With PBEsol, we obtain for Cd5HgTe6 [C2] an electron effective mass of 0.03 m_e.
Calculations on HfPt2S2Se4 [C2/m] with HISS+SOC (remark: doubtful) yield an electron effective mass of 0.70 m_e.
Calculations on a sheet of ordered W0.8Mo0.2S1.2Te0.8 [Cm, #8] (1 layer) with r²SCAN+D3(BJ) yield an electron effective mass of 0.66 m_e.
With PBEsol, we obtain for In3La2S5SeY [Cm, #8] an electron effective mass of 0.78 m_e.
Calculations on a sheet of Ca2I6Pb [P-31m, #162] (2 layers) with HSE06+D3 yield an electron effective mass of 0.68 m_e.
Calculations on CaLa2O6Zr [P2_1/c, #14] with LDA (remark: doubtful) yield an electron effective mass of 1.79 m_e.
Calculations on AgAu3Al4S2Te6 [P1] with vdW-DF-cx yield an electron effective mass of 0.31 m_e.
With PBEsol+SOC, we obtain for H4I2O2V [C2/m, #12] (remark: doubtful) an electron effective mass of 1.10 m_e.